First-principles data

ordered K0.4Li0.6Br (space group No. 12) was studied in HSE06, where its formation enthalpy equals -1.80 eV per atom.
ZrW2MoS8 (space group No. 25) was studied in HSE06+D3(BJ) (remark: doubtful: it includes the strain energy of another functional's geometry), where its formation enthalpy equals -1.06 eV per atom.
Within BEEF-vdW, Hf5ZrCoIn2 (space group No. 38) is found to have a formation enthalpy of -0.18 eV per atom.
Zr2FeIn (space group P4/mmm) was studied in MACE-MPA-0 (machine-learned potential), where its formation enthalpy equals -0.23 eV per atom.